First-principles data

Formula & Space group & Method & Result \\
\hline
tetragonal BeHgTe2 & I-42d & strained cells' levels (r2SCAN, without spin-orbit coupling) & deformation potential constant E$_1$ for electrons 3.1 eV \\
Y$_4$Ti$_3$O$_{12}$ & P1, triclinic & DFT (r2SCAN) & r2SCAN high-frequency relative permittivity 4.68 \\